Crystal; Space group; System; Functional; Remark; Principal ²⁷Al hyperfine coupling of smallest magnitude [MHz]; Intermediate-magnitude principal value of the ²⁷Al hyperfine tensor [MHz]; Largest-magnitude principal value of the ²⁷Al hyperfine tensor [MHz]
2H-AlN; -; O_N–Va_N center, charge +1, spin 1/2, about Cs symmetry, nucleus: Al with 3 N at 1.88 to 1.92 Å, 2.92 Å from the atom with the most spin; HSE06; the isotropic part lacks core polarization; 22.2; 25.2; 49.0
quartz (SiO2); P3221, no. 154; Al_Si–F_i center, charge -1, spin 1/2, about C1 symmetry, nucleus: Al with 4 O at 1.70 to 1.83 Å, part of the defect, 1.83 Å from the atom with the most spin; HSE06; the isotropic part lacks core polarization; -5.47; -10.6; -11.0
diamond cubic Si; -; Al_Si–Co_i center, charge 0, spin 1, about C3v symmetry, nucleus: Al with 4 Si at 2.38 to 2.47 Å and 1 Co at 2.42 Å, part of the defect, 2.42 Å from the atom with the most spin; HSE06; the isotropic part lacks core polarization; 0.07; 3.54; 3.54
α-Al2O3; -; Hf_Al center, charge 0, spin 1/2, about C3 symmetry, nucleus: Al with 6 O at 1.82 to 1.99 Å, 2.91 Å from the atom with the most spin, mean of 3 alike; HSE06; the isotropic part lacks core polarization; 10.7; 10.9; 12.2
monoclinic HfO2; P21/c; Al on Hf's site next to N on O's site, charge +3, spin 1/2, on the O site with 3 Hf at a mean 2.08 Å, about C1 symmetry, nucleus: Al with 4 O at 1.81 to 1.89 Å and 1 N at 1.92 Å, part of the defect, 1.92 Å from the atom with the most spin; HSE06; the isotropic part lacks core polarization; 12.6; 13.2; 24.9
InGaZnO4; P2/m, no. 10; Al_Ga–Va_Zn center, Ga and Zn ordered in rows, charge -1, spin 1/2, about C1 symmetry, nucleus: Al with 5 O at 1.81 to 1.99 Å, part of the defect, 3.98 Å from the atom with the most spin; HSE06; "this charge is never the stable one; the isotropic part lacks core polarization"; 0.33; -0.44; -0.52
rutile TiO2; P42/mnm, no. 136; Al_Ti center, charge +1, spin 1, about Cs symmetry, nucleus: Al with 6 O at 1.87 to 1.95 Å, part of the defect, 1.95 Å from the atom with the most spin; HSE06; the isotropic part lacks core polarization; -18.3; -19.2; -20.5
HfZrO4; Pc, no. 7; Al_Zr–Va_O center, polar orthorhombic phase, Hf and Zr in alternate (001) planes, charge +2, spin 1/2, on the O site with 2 Hf and 2 Zr at a mean 2.19 Å, about C1 symmetry, nucleus: Al with 6 O at 1.92 to 1.98 Å, part of the defect, 1.95 Å from the atom with the most spin; HSE06; the isotropic part lacks core polarization; -23.1; -26.0; -26.4
Si2N2O; Cmc21; Al on Si's site, charge +1, spin 1, about C1 symmetry, nucleus: Al with 1 O at 1.67 Å and 3 N at 1.79 to 1.90 Å, part of the defect, 1.88 Å from the atom with the most spin; HSE06; the isotropic part lacks core polarization; -23.0; -23.2; -24.3